Computed values

- KYCdSeS2 in R3m: hybrid DFT (HSE06) computed minimum vertical gap between the valence and conduction bands 2.89 eV, computed E_gap with SO coupling 2.68 eV
- Li2V4O11 in P-1: r2SCAN+U+rVV10 E_form -2.3 eV/atom
- BaPrRu4Si2As2 in P4/mmm: DFT (r2SCAN) density ρ 7.57 g/cm^3, ΔE vs. competing phases 13 meV/atom, total density of states (TDOS) at E_F 0.33 per eV per atom
- Cs7SbTe2 in P21/m: r2SCAN with spin-orbit coupling r²SCAN spin-splitting energy ΔE at the VBM 0.000 meV, linear spin-splitting coefficient at the valence band maximum (r2SCAN) 0.00 eV Å, proportion of Rashba-type spin texture at the VB edge calculated with r²SCAN 0.00 %, CB-edge spin splitting Δ_c from r2SCAN 0.000 meV, linear-in-k spin-splitting parameter of the conduction band edge from r²SCAN 0.00 eV Å
- fcc Fe in Fm-3m, (110) surface: DFT (r2SCAN) E_vac − E_F 3.9 eV [measured: Fe (γ, Fm-3m): work function = 4.31 eV (thermionic)]
- Rb5Al4Si4 in Cmmm: DFT (PBEsol) E_form 0.0 eV/atom
- La12Pd24Zn8Ga in Pm-3m: DFT (r2SCAN) V/N 20 A^3/atom
- K2TiO2(O2) in Pbcn: hybrid DFT (HSE06) magnetic moment 0.0 Bohr magnetons per atom